- KHO [Cmc2_1, orthorhombic]: r²SCAN+D3(BJ)+SOC computed Eg^dir 4.707 eV
- Mn2CoGe [F-43m, cubic], +1.5% strain applied along the [001] axis: r2SCAN density of states within about 0.2 eV of the Fermi energy 0.448 states/eV per atom, average Fermi velocity 4.282 10⁵ m/s, spin polarization around the Fermi energy -16.99 %, largest atomic spin magnetic moment 3.842 Bohr magnetons, strain energy 0.046 meV per atom, applied uniaxial stress (σ > 0 for tension) 0.005 GPa
- Mn3Si [Fm-3m, cubic], -2.4% strain applied along the [001] axis: MN15-L density of states within about 0.2 eV of the Fermi energy 0.843 states/eV per atom, average Fermi velocity 3.028 10⁵ m/s, spin polarization around the Fermi energy -25.80 %, largest atomic spin magnetic moment 2.957 Bohr magnetons [expt.: unstrained Mn3Si (Heusler type, Fm-3m): ordered moment = 2 μB (for Mn, Mn I site, approximate)]
- RuSn2 [I4/mcm, tetragonal], ε_biax = +1.6% in the (100) plane: HSE06 computed bandgap energy 0.00 eV
- ordered K0.25Na1.75Se [P-43m, cubic]: PBEsol ρ 2.616 g/cm3, average nearest-neighbor distance 2.952 Å, lattice parameter a 6.893 Å, mean interatomic distance between sodium and its 4 nearest neighbouring atoms 2.972 Å, mean interatomic distance between potassium and its 4 nearest neighbouring atoms 3.085 Å
- Ta4Pt [R-3m, rhombohedral]: PBEsol single-crystal elastic constant C33 364.1 GPa, single-crystal elastic constant C44 66.94 GPa, Poisson's ratio from the Hill-averaged bulk and shear moduli 0.369, longitudinal wave velocity of the polycrystalline aggregate 4.202 km s⁻¹, transverse wave speed cT in a polycrystalline solid 1.915 km s⁻¹, Debye temperature from elastic wave velocities 249.9 K
- InBi2AsTa4O16 [P1, triclinic]: MACE-MPA-0 (machine-learned potential) Hill-averaged shear modulus GH 54.00 GPa, Hill Young's modulus EH 135.6 GPa, highest zone-center phonon frequency of the computed cell 869.3 cm-1, Poisson's ratio from the Hill-averaged bulk and shear moduli 0.256, longitudinal wave velocity of the polycrystalline aggregate 4.487 km s⁻¹, transverse wave speed cT in a polycrystalline solid 2.571 km s⁻¹
- Ba3Hf2O7 [I4/mmm, tetragonal]: r2SCAN static dielectric constant κ 30.0
- MgBeSe2 [I-42d, tetragonal]: SG4 CBM effective mass 0.38 mₑ
- YLaSi2 [Pmc21]: r2SCAN volume per atom 23.9 Å^3/atom
- Mg4SSe2Te [P-4m2, tetragonal], under uniaxial strain of +1.6% in the [110] direction, other dimensions fixed: r2SCAN lowest zone-center optical phonon frequency (negative if imaginary) 55.89 cm-1, mean high-frequency relative permittivity 4.372, long-wavelength index of refraction (isotropic average) 2.091
- YScAlN3 [P3m1, trigonal], -1% strain applied along the [0001] axis: PBEsol strain energy 1.413 meV per atom, applied uniaxial stress (σ > 0 for tension) -3.889 GPa
- CdGaSbS [R3m, rhombohedral], ε_biax = -0.8% in the (11-20) plane: HSE06 volume per atom 27.0 Å^3/atom
- RuGaGe [F-43m, cubic]: SCAN density of states within about 0.2 eV of the Fermi energy 0.526 states/eV per atom, average Fermi velocity 7.430 10⁵ m/s
- HfIr2Cu [I4/mmm]: PBEsol bulk modulus 241 GPa
- FeCo2PdN [P4/mmm, tetragonal], sheared by +1.12% between the [110] and [001] axes: SCAN net magnetization 1.33 Bohr magnetons per atom
- MgPt2In [I4/mmm, tetragonal]: HSE06 (remark: without LO-TO splitting) highest optical phonon frequency at Γ 286 cm-1
- LaPtNiZn [R3m, rhombohedral]: r2SCAN e-ph resistivity at 300 K (I ∥ ab) 18.25 μΩ-cm, phonon contribution to the c-axis resistivity at 300 K 42.84 μΩ-cm, λep 0.318, mean free path le of conduction electrons at 300 K 7.561 nm
- stannite-type Cu2MnSnS4: PET-OMat-S (machine-learned potential) lowest zone-center optical phonon frequency (negative if imaginary) 70.29 cm-1
- ordered GaTe0.5Se0.5 [P-6m2, hexagonal], -1.2% strain applied along the [11-20] axis: r²SCAN+D3(BJ) (remark: without LO-TO splitting) highest optical phonon frequency at Γ 301 cm-1
- ordered Mg0.5Zn0.5O [Pmn2_1, orthorhombic]: PBEsol volume per atom 12.3 Å^3/atom
- HfSnO4 [Pmmm]: LDA volume per atom 12.1 Å^3/atom
- Mo2NbIr [P42/mmc]: r2SCAN ρ 12.48 g/cm3, average nearest-neighbor distance 2.582 Å, lattice parameter a 5.020 Å, c 5.036 Å, average nearest-neighbor distance at the 14-coordinate Mo site 2.920 Å
- Hf2SbS [R3m, rhombohedral]: LDA density of states within about 0.2 eV of the Fermi energy 0.614 states/eV per atom, average Fermi velocity 4.839 10⁵ m/s
- AgIn2Au [I4mm, tetragonal]: PET-OMAD-S (machine-learned potential) formation enthalpy -0.08 eV/atom
- SnGeO3 [R3m, rhombohedral]: MACE-MPA-0 (machine-learned potential) volume per atom 14.5 Å^3/atom
- MgZn3S2Te2 [Pm, monoclinic]: r2SCAN volume per atom 24.7 Å^3/atom
- TiAgB [Cmcm], +2.4% biaxial strain in the (100) plane: HSE06 density of states within about 0.2 eV of the Fermi energy 0.332 states/eV per atom, strain energy 12.00 meV per atom, ⟨σ∥⟩ (tension positive) 6.345 GPa
- In2Al2PAs3 [Fmm2, orthorhombic]: LDA volume per atom 24.1 Å^3/atom
- TiAu4Al [Cmmm, orthorhombic]: r2SCAN lowest zone-center optical phonon frequency (negative if imaginary) 35.51 cm-1
- rocksalt CaO, sheared by +3.6% between the [110] and [001] axes: r²SCAN+D4 lowest zone-center optical phonon frequency (negative if imaginary) 284.8 cm-1, mean high-frequency relative permittivity 3.529, long-wavelength index of refraction (isotropic average) 1.879 [expt.: unstrained CaO (lime, cubic, Fm-3m): refractive index = 1.837 (at 589 nm); unstrained CaO (rock salt, Fm-3m): electronic permittivity = 3.4]
- Ag2CrO2 [P-3m1]: r2SCAN lowest zone-center optical phonon frequency (negative if imaginary) 44.02 cm-1